First-principles data

Compound; Space group; System; Method; Remark; Result; measured
In4PAs3; P-43m; -; PET-OMAD-S (machine-learned potential); -; wavenumber of the lowest-lying optical phonon at the Brillouin zone centre (negative if imaginary) 51.59 cm-1; -
MoO3; -; free-standing 2D crystal, -0.5% in-plane uniaxial strain perpendicular to the shortest lattice vector; PBE; -; electron affinity χ 6.6 eV; -
ordered Cd0.5Zn0.5Ga2O4; F-43m; -; PET-OMAD-S (machine-learned potential); -; average volume per atom 11 Å³/atom; -
ordered Mg0.75Cd0.125Zn0.125O; Cmmm; -; r2SCAN; doubtful: it includes the strain energy of another functional's geometry; formation energy -2.6 eV atom⁻¹; -
ordered ZnSn0.5Ge0.5O3; R3; +1.6% biaxial strain parallel to (0001), zero out-of-plane strain; HSE06@PBE; -; calculated VBM–CBM gap 2.9 eV; -
ordered Mg0.5Zn0.5Ga0.5Al1.5O4; R3m; -; PBEsol; -; "unit-cell parameter a 5.753 Å; cell length c 14.26 Å; theoretical density 4.490 g/cm³; mean distance to the closest neighbouring atom 1.930 Å"; -
ordered Zr0.5Ti0.5O2; Pnc2; -; SevenNet-0 (machine-learned potential); -; average volume per atom 12 Å³/atom; -
ordered Ga0.5Al0.5P0.875As0.125; P3m1; -; PBE+D3; -; directional harmonic mean hole mass ⟨1/mh*⟩⁻¹ 0.286 mₑ; -
orthorhombic tridymite (SiO2); C222_1; +1.2% uniaxial strain parallel to [100]; PBE; -; "wavenumber of the lowest-lying optical phonon at the Brillouin zone centre (negative if imaginary) 36.40 cm-1; ⟨ε∞⟩ 2.173; orientationally averaged refractive index in the long-wavelength limit 1.474"; "unstrained SiO2 (phase not stated): electronic permittivity = 2.3 (square of refractive index); unstrained SiO2 (quartz, P3121): refractive index = 1.552 (single crystal, at 515 nm)"
wurtzite SnC; P6_3mc; -; PBE; -; electron effective mass 0.08 mₑ; -
TiW4; C2/m; -2.25% uniaxial strain parallel to [010]; PBE; -; "maximum first-shell bond length around titanium 2.799 Å; mean transverse normal strain 0.750 %"; -
CsKPtCl3Br3; R3m; -; PBE; -; "elastic stiffness c33 17.61 GPa; elastic stiffness c44 3.97 GPa"; -